Computed values

triclinic NiHI3 (P-1) was studied in r2SCAN+U+rVV10, where its formation energy from the elements equals -0.13 eV/atom.
Sc2Pt2Ga3Si (Cm) was studied in r2SCAN, where its formation energy from the elements equals -0.95 eV/atom.
K3IrCl6 (P21/c) was studied in r2SCAN+rVV10, where its formation energy from the elements equals -1.72 eV/atom. Measurements on K3IrCl6 (phase not stated) find a formation enthalpy of -1.622 eV/atom.
Within r2SCAN, monoclinic RhTe (P2_1/c) is found to have a formation energy from the elements of -0.40 eV/atom.
monoclinic SrRhP (P2_1/c) was studied in r2SCAN, where its formation energy from the elements equals -1.11 eV/atom.
Within r2SCAN, FeU2Se5 (C2/c) is found to have a formation energy from the elements of -1.26 eV/atom.
Within r2SCAN, YSc3C2Te2 (P3m1) is found to have a formation energy from the elements of -1.02 eV/atom.
monoclinic PbVI4 (C2/m) was studied in r2SCAN+U+rVV10, where its formation energy from the elements equals -0.72 eV/atom.
Within r2SCAN, rhombohedral NaSeH (R3m) is found to have a formation energy from the elements of -0.71 eV/atom. Measurements on NaSeH (II, R-3m) find a formation enthalpy of -116.3 kJ/mol.
Within r2SCAN, tetragonal Ti2MnAl (P4/mmm) is found to have a formation energy from the elements of -0.32 eV/atom.
Within r2SCAN+U+rVV10, AgMnBrCl6 (C2) is found to have a formation energy from the elements of -0.68 eV/atom.
orthorhombic In2S3 (Imm2) was studied in r2SCAN+rVV10, where its formation energy from the elements equals -0.70 eV/atom. Experiment gives In2S3 (I41/amd) a formation enthalpy of -85 kcal/mol (298 K).
Within r2SCAN, tetragonal Sr2IrCuN (P4/mmm) is found to have a formation energy from the elements of -0.45 eV/atom.
Within r2SCAN+U, monoclinic RbNpCl5 (C2/c) is found to have a formation energy from the elements of -2.15 eV/atom.
monoclinic SrNi3As2 (C2/m) was studied in r2SCAN, where its formation energy from the elements equals -0.59 eV/atom.
monoclinic La4O3N2 (C2/m) was studied in r2SCAN, where its formation energy from the elements equals -2.63 eV/atom.